Simulation summary

Ru (0001), bare, reaction [C2H4S2]H* + Hf(NMe2)4 → [C2H4S2]Hf(NMe2)3* + HNMe2 (Hf(NMe2)4 = tetrakis(dimethylamido)hafnium) at a full inhibitor layer of 1,2-ethanedithiol (bound by ethanedithiol → C2H5S2* + ½ H2; 3.2 per nm²), less one molecule per cell,, 1.57 nm² surface unit cell / r2SCAN+rVV10 / d(H–N) of the reacting pair at the TS: 1.57 Å / d(Hf–S) of the reacting pair at the TS: 3.88 Å / d(S–H) of the reacting pair at the TS: 1.50 Å / d(Hf–N) of the reacting pair at the TS: 2.11 Å
W (110), bare, reaction [C6H5N]H* + Ta(NtBu)(NMe2)3 → [C6H5N]Ta(NtBu)(NMe2)2* + HNMe2 (Ta(NtBu)(NMe2)3 = (tert-butylimido)tris(dimethylamido)tantalum) at a full inhibitor layer of aniline (bound by aniline → C6H6N* + ½ H2; 2.7 per nm²), 1.48 nm² surface unit cell / r2SCAN+rVV10 / shorter reacting H-N distance at the transition state: 1.03 Å / TS H···N distance, longer reacting contact: 2.18 Å / shorter reacting Ta-N distance at the transition state: 2.25 Å / TS Ta···N distance, longer reacting contact: 3.26 Å